* clean Ta-terminated θ-TaN(0001), etch step SF6(g) → 3 F (each on 1 Ta) + SF3 (near the surface, with no covalent bond to it), where the SF3 is held as a cation (SF6 breaking its S-F bond), cell area 0.89 nm²: r2SCAN+rVV10 (remark: not checked against measurements; its electronic state is in doubt; the surface is metastable, as it has a lower form) transition-state energy vs. reactants at infinite separation -0.12 eV
* amorphous GeS2, reaction S-S + H2O → S-OH + H-S of one molecule with one S-S bond, at one 2.05 Å bond picked for a low product, with the attacked S bonded to 2 S, and the leaving S to 1 S and 1 Ge at an angle of 98° to the bond: r2SCAN on r2SCAN+rVV10 geometries (remark: barely checked against measurements; a learned potential made the glass; probably about 0.2 eV too low, to judge by coupled cluster on molecules) TS energy (relative to the isolated molecule and bare glass) 2.04 eV, activation barrier ΔE‡ referenced to the molecule's most stable precursor state at the bond 2.30 eV
* amorphous MgSiO3, reaction Mg-O + NH3 → Mg-NH2 + H-O of one molecule with one Mg-O bond, mean over 3 typical bonds: r2SCAN on r2SCAN+rVV10 geometries (remark: barely checked against measurements; a learned potential made the glass; probably about 0.2 eV too low, to judge by coupled cluster on molecules; the search is unsure in glasses with a metal; at some sites the attacked bond doesn't fully break; at some sites a higher saddle may lie on the way) TS energy (relative to the isolated molecule and bare glass) 2.43 eV
* amorphous Hf2Si2O5N2, reaction Si-N + H2 → Si-H + H-N of one molecule with one Si-N bond, at one 1.74 Å bond picked as typical, with the attacked Si bonded to 1 O and 3 N, and the leaving N to 2 Si and 1 Hf at angles of 91° and 138° to the bond: PBE0-D3(BJ) on r2SCAN+rVV10 geometries (remark: barely checked against measurements; a learned potential made the glass; other bonds change too; probably about 0.2 eV too low, to judge by coupled cluster on molecules; the search is unsure in glasses with a metal; the attacked bond doesn't fully break) TS energy (relative to the isolated molecule and bare glass) 2.57 eV, activation barrier ΔE‡ referenced to the molecule's most stable precursor state at the bond 2.83 eV